Calculated properties

- monoclinic GeTi3O8 (C2): PBEsol (remark: doubtful) hole effective mass (harmonic mean over directions) 1.595 m0
- orthorhombic Sn2PbBaO6 (Amm2): PBEsol (remark: doubtful) hole effective mass (harmonic mean over directions) 1.395 m0
- rhombohedral BAlAsSb (R3m): PBE+SOC hole effective mass (harmonic mean over directions) 0.216 m0
- orthorhombic ordered CdSe0.5S0.25Te0.25 (Pmm2): r²SCAN+D3(BJ) hole effective mass (harmonic mean over directions) 0.257 m0
- rhombohedral NbBiLi2O6 (R-3), ε_biax = +1% in the (0001) plane: PW91 hole effective mass (harmonic mean over directions) 2.160 m0, strain energy Es 1.181 meV/atom, average in-plane normal stress (+ tensile, − compressive) 1.846 GPa
- monoclinic ordered Ga0.625Al0.375N (Cm): PBE hole effective mass (harmonic mean over directions) 0.542 m0
- ordered AlSe0.5S0.5, nanosheet, under an in-plane biaxial strain of +2%: PBE hole effective mass (harmonic mean over directions) 2.558 m0, strain energy Es 6.662 meV/atom, average in-plane stress (tensile positive) 1.796 N/m
- Al2Ga2SiO8 (C2/m): LDA hole effective mass (harmonic mean over directions) 3.175 m0